Compound	Space group	Theory	Result
CuSc	Cmcm	r²SCAN	size of the Cu NMR quadrupolar coupling CQ 23.5 MHz; highest-frequency Cu NQR line 13.3 MHz
V3Ti3Fe2Li4O16	P1	r2SCAN+U	atomic volume 10.1 Å³ per atom
Laves phase Bi2Rb	-	r2SCAN+rVV10	mean ε2 over 800–2500 nm (interband only, no Drude term) 34
PuLiKO3	P21/m	r²SCAN	conduction-band effective mass 14.00 m₀
Cr4Cu3S8	R3m	r²SCAN	G 38.1 GPa; E 99.7 GPa; lateral contraction ratio ν 0.31; crystallographic density Dx 4.26 g cm⁻³; B 85.9 GPa; universal anisotropy 0.26
Ag4AsSe5	I4	r²SCAN	wavelength at the reflectance minimum 650 nm; dip reflectance 32 %
Ce6Mg23Ge	Fm-3m	r²SCAN	density of electronic states at εF 0.69 per eV per atom
BiBaO2F	P21/m	r²SCAN	average Bader volume of Ba 25.6 Å³; average Bader volume of Bi 28.0 Å³; average Bader volume of O 17.2 Å³; average Bader volume of F 19.1 Å³